DFT (r2SCAN) predicts that ScGaO3 in R32, no. 155 (+2.4% equibiaxial strain in (0001)) has an energy relative to the unstrained cell of 15.00 meV/atom and a mean in-plane stress, positive in tension of 9.187 GPa.
DFT-PBE predicts that ordered Ge0.5Si2.5N4 in Pm, no. 6 has a hole mass (harmonic mean over directions) of 1.110 m_e.
DFT-PBE predicts that La2RuAlO6 in I4/m (+0.5% biaxial strain in the (001) plane) has a theoretical band gap of 0.00 eV.
MACE-MPA-0 (machine-learned potential) gives Ni2AuSn in F-43m, no. 216 a formation energy of 0.04 eV/atom.